Computed values

When an ordered monolayer of the phosphonic acid C10H6F17O3P (R-PO(OH)2 → RPO3* + H2, R = 1H,1H,2H,2H-perfluorodecyl) on bare Rh(111) substrate (3.22 molecules per nm², 2 per cell) is calculated with r2SCAN+rVV10 on rev-vdW-DF2 geometries (remark: this kind of calculation missed its lab check; such changes were mostly too negative), the change in work function on coating is 1.24 eV.
We ran optB88-vdW on rev-vdW-DF2 geometries on an ordered monolayer of the phosphonic acid C11H23O3P (R-PO(OH)2 → RPO3H* + ½ H2, R = undec-10-enyl) on bare Ag(111) (3.97 molecules per nm², 2 per cell) (remark: this kind of calculation missed its lab check; such changes were mostly too negative; noisy by about 0.05 eV) and found that its change in work function on coating is -0.22 eV.
We ran rev-vdW-DF2 on an ordered monolayer of the sulfonic acid C6H6O3S (R-SO3H → RSO3* + ½ H2, R = phenyl) on bare Cu(100) substrate (3.94 molecules per nm², 2 per cell) (remark: this kind of calculation missed its lab check; such changes were mostly too negative) and found that its change in work function on coating is -2.00 eV.
We ran rev-vdW-DF2 on an ordered monolayer of the thiol C6H5F9S (R-SH → RS* + ½ H2, R = 1H,1H,2H,2H-perfluorohexyl) on bare Ir(111) substrate (3.14 molecules per nm², 2 per cell) (remark: this kind of calculation missed its lab check; such changes were mostly too negative) and found that its change in work function on coating is -0.54 eV.